compound; case; theory; remark; bond length Cu-N [Å]; bond length Cu-Cu [Å]; bond length Cu-O (to the surface) [Å]; height above the adsorbate-free surface's top heavy atom [Å]
hydroxylated α-Al2O3 (0001) facet with bridge-bonded OH at a surface concentration of 15.3/nm²; "Cu atom (in C8H17Cu2N2; bonded to N and Cu, and to O of the surface; one of 2 alike) of the adsorbed product of the step O-H* + [Cu(iPr-amd)]2 → O-Cu2(iPr-amd)* + HiPr-amd (iPr-amd = N,N'-diisopropylacetamidinato), coverage = 0.73/nm2"; r2SCAN+rVV10; the product may have lower forms; 1.85; 2.47; 1.88; 1.8